Simulation summary

Q: What does r2SCAN give for Ag3Zn2Ga intermetallic (No. 164)?
A: The spin polarisation of the current, negative for the minority spin is 0.00 %, the lowest plasma frequency of any direction is 7.78 eV, the highest plasma frequency of any direction is 8.26 eV, the resistivity times mean free path is 10.6 10⁻¹⁶ Ω m², the resistivity times mean free path, along the best axis is 10.1 10⁻¹⁶ Ω m² and the resistivity times mean free path, along the worst axis is 11.8 10⁻¹⁶ Ω m².

Q: What does r2SCAN give for beta-Mo2N?
A: The spin polarisation of the current, negative for the minority spin is 0.00 %, the lowest plasma frequency of any direction is 5.04 eV, the highest plasma frequency of any direction is 5.34 eV, the resistivity times mean free path is 8.3 10⁻¹⁶ Ω m², the resistivity times mean free path, along the best axis is 8.0 10⁻¹⁶ Ω m² and the resistivity times mean free path, along the worst axis is 8.9 10⁻¹⁶ Ω m².

Task: estimate the r2SCAN+rVV10 result for half-Heusler TiNiSb.
Answer: spin polarisation of the current, negative for the minority spin 0.00 %, root-mean-square Fermi velocity 2.27 10⁵ m/s, lowest plasma frequency of any direction 2.41 eV, resistivity times mean free path 20.7 10⁻¹⁶ Ω m², resistivity times mean free path, along the best axis 20.7 10⁻¹⁶ Ω m² and resistivity times mean free path, along the worst axis 20.7 10⁻¹⁶ Ω m²

Task: estimate the r2SCAN result for Sc2Ti3Sn3 (P63/mcm).
Answer: spin polarisation of the current, negative for the minority spin 0.00 %, lowest plasma frequency of any direction 0.86 eV, highest plasma frequency of any direction 1.92 eV, resistivity times mean free path 55.7 10⁻¹⁶ Ω m², resistivity times mean free path, along the best axis 27.2 10⁻¹⁶ Ω m² and resistivity times mean free path, along the worst axis 116.5 10⁻¹⁶ Ω m²